{"compound": "In2B4PSb5", "space_group": "Cm", "method": "HSE06", "computed energy gap [eV]": 0.00}
{"compound": "CoNiSi₂", "space_group": "Pmc2₁", "system": "-1% biaxial strain in the (001) plane", "method": "r²SCAN+rVV10", "computed energy gap [eV]": 0.00}
{"compound": "Ni₄Au₂Ag₃", "space_group": "C2/m", "method": "PBEsol+DMFT", "computed energy gap [eV]": 0.00}
{"compound": "Al₆Se₅S", "space_group": "P3m1", "system": "at 1 GPa", "method": "revPBE0", "computed energy gap [eV]": 2.58}